Calculated properties

hydroxylated (-111) surface of monoclinic HfO2 with 2.3 terminal and 2.3 bridging OH groups per nm², Hf atom (in Cl3Hf; bonded to 3 Cl, and to 3 O of the surface) of reacted HfCl4 (split into Cl3Hf (on Hf and O) and Cl (on Hf)), coverage 0.76 × 10¹⁴ cm⁻²; HSE06 ΔSCF on r2SCAN+rVV10 geometries (remark: its lab check passed, but had no case like this; other products may be lower; less sure for a transition metal in a compound); ΔBE(Hf 4f7/2) vs. the substrate peak 0.62 eV